Formula	Space group	System	Functional	Result
CsN	Immm, no. 71	-	r2SCAN	largest local moment 0.26 μ_B; magnetisation μ0M 0.00 T; energy advantage of parallel spin alignment over the best alternative arrangement -18 meV per magnetic atom
Ga2O5Si	P-1, no. 2	-	r2SCAN	κ_lat along the a axis at 300 K from the phonon Boltzmann equation in r2SCAN 8.66 W/mK; lattice contribution to the thermal conductivity along b at 300 K (Boltzmann transport, r2SCAN meta-GGA) 7.67 W/mK; phonon thermal conductivity along the c axis at 300 K from r2SCAN Boltzmann transport calculations 8.25 W/mK; Λ50 at 300 K (phonon BTE, r2SCAN) 87.1 nm; isotope-pure κph at T = 300 K, averaged over directions (BTE, r2SCAN) 8.12 W/mK; four-phonon scattering fraction for heat-carrying modes at 300 K from the Boltzmann transport equation with r2SCAN 4.7 %
InS3Si	R-3, no. 148	temperature: 300	r2SCAN+rVV10	κL along the highest-κ direction at 300 K (r2SCAN, BTE) 6.67 W/mK; isotope-pure κph at T = 300 K, averaged over directions (BTE, r2SCAN) 5.21 W/mK; four-phonon scattering fraction for heat-carrying modes at 300 K from the Boltzmann transport equation with r2SCAN 5.8 %; Λ50 at 300 K (phonon BTE, r2SCAN) 88.2 nm; κ_lat along the a axis at 300 K from the phonon Boltzmann equation in r2SCAN 6.67 W/mK; lattice contribution to the thermal conductivity along b at 300 K (Boltzmann transport, r2SCAN meta-GGA) 6.67 W/mK
3R-CuFeO2	-	-	Meep, on r2SCAN+U with the gap of HSE06	extinction ratio of the wire grid at 365 nm 11.0 dB; wire grid polarizer transmission (365 nm) 78 %
In2MgTe4	I-4, no. 82	-	PBEsol, with HSE06's band energies	ρ_acoustic/ρ_total for holes, to the nearest 5% 10 %; τm (holes) 31 fs; hole mobility parallel to the c axis of a uniaxial crystal 72 cm²/Vs; μh (best axis, full matrix elements) 86 cm²/Vs; absolute value of the Seebeck coefficient S at p = 10¹⁸ cm⁻³ (p-type, same model) 450 μV/K; HSE06 valence-band density-of-states mass 0.68 m0
N2ScTi	R-3m, no. 166	gap: HSE06	Meep, on PBEsol	two-pitch best-focus delta of the mask 5.5 nm; photomask dense-line image contrast 97.6 %
MnMoZr	Imma, no. 74	-	r2SCAN	formation energy from the elements -0.11 eV atom⁻¹
Ag4CdSr	Cmmm, no. 65	-	r2SCAN	volume per atom 22.2 Å³/atom